First-principles data

Q: What does rigid-ion Morse (force field) give for CaO₆Sr₅ (space group C2/m, no. 12) (remark: without LO-TO splitting)?
A: The highest Γ-point phonon frequency is 479 cm-1.

Task: estimate the GFN1-xTB (tight binding) result for SiSn (space group P6₃mc, no. 186) (remark: without LO-TO splitting).
Answer: highest Γ-point phonon frequency 361 cm-1

Task: estimate the DFT (PBEsol) result for KLuO₂ (space group P6₃/mmc, no. 194) (remark: without LO-TO splitting).
Answer: highest Γ-point phonon frequency 499 cm-1

Q: What does r2SCAN meta-GGA give for PuRh₃ (space group Pm3̄m, no. 221) ((111)-plane biaxial strain: +1.2%) (remark: without LO-TO splitting)?
A: The highest Γ-point phonon frequency is 179 cm-1.